r²SCAN gives Hf3S2Se2Te2 in P3m1 (-2.25% biaxial strain in the (0001) plane, other dimensions held) a density of electronic states g(E) within roughly 0.2 eV on either side of the Fermi level of 0.203 states/eV per atom. r²SCAN gives Al2 As2 Ga1 In1 Sb2 in No. 6 a minimum first-shell distance around As of 2.437 Å and a distance from arsenic to the furthest atom in its first coordination sphere of 2.626 Å.